At the DFT-HSE06 level, a defect pair of a titanium-on-silicon substitution and a sulfur-on-carbon substitution in 4H-SiC in P63mc (most stable configuration of each charge state) (remark: not checked against measurements) shows a relaxation volume (charge +2, Fermi level at the valence band top) of 13.1 Å³, a relaxation volume (charge +2, Fermi level at the conduction band bottom) of 13.9 Å³, a slope of the formation energy with tensile biaxial strain in the (001) plane (charge +2, Fermi level at the valence band top) of -553 meV/% and a slope of the formation energy with tensile strain under uniaxial stress along [100] (charge +2, Fermi level at the valence band top) of -219 meV/%. At the DFT-HSE06 level, a defect pair of an oxygen interstitial and aluminum at a substitutional site in Ge (most stable configuration of each charge state) shows a relaxation volume (charge -1, Fermi level at the valence band top) of 16.3 Å³, a relaxation volume (charge -1, Fermi level at the conduction band bottom) of 8.1 Å³, a slope of the formation energy with tensile biaxial strain in the (001) plane (charge -1, Fermi level at the valence band top, minimum over orientations) of -97 meV/%, a slope of the formation energy with tensile biaxial strain in the (001) plane (charge -1, Fermi level at the valence band top, maximum over orientations) of -95 meV/%, a slope of the formation energy with tensile strain under uniaxial stress along [110] (charge -1, Fermi level at the valence band top, minimum over orientations) of -82 meV/% and a slope of the formation energy with tensile strain under uniaxial stress along [110] (charge -1, Fermi level at the valence band top, maximum over orientations) of -13 meV/%. At the DFT-HSE06 level, a manganese interstitial in monoclinic ZrO2 in P21/c (at the lowest point of the migration energy curve) (remark: a rival form or path lies close; not checked against measurements) shows a relaxation volume (charge +2, Fermi level at the valence band top) of 7.2 Å³ and a relaxation volume (charge +2, Fermi level at the conduction band bottom) of 6.1 Å³. According to DFT-r2SCAN, a defect pair of a silicon-on-hafnium antisite and a fluorine-on-oxygen substitution in hafnon (HfSiO4) (most stable configuration of each charge state) (remark: not checked against measurements) has a relaxation volume (charge +1, Fermi level at the valence band top) of -6.4 Å³, a relaxation volume (charge +1, Fermi level at the conduction band bottom) of -2.4 Å³, a slope of the formation energy with tensile biaxial strain in the (001) plane (charge +1, Fermi level at the valence band top) of 305 meV/%, a slope of the formation energy with tensile strain under uniaxial stress along [100] (charge +1, Fermi level at the valence band top, minimum over orientations) of 64 meV/% and a slope of the formation energy with tensile strain under uniaxial stress along [100] (charge +1, Fermi level at the valence band top, maximum over orientations) of 225 meV/%.